Calculated properties

Task: estimate the r2SCAN+rVV10 result for a surface W atom (bonded to H and 10 W; level with the adsorbate-free surface's top heavy atom) beside intact adsorbed (benzene)(1,3-cyclohexadiene)ruthenium on W(110) (clean surface) (at a coverage of 0.88/nm²) (remark: partly dissociated, with a bond stretched by over 18%).
Answer: W–H bond length 2.22 Å, shortest W–W bond length 2.66 Å and longest W–W bond length 3.23 Å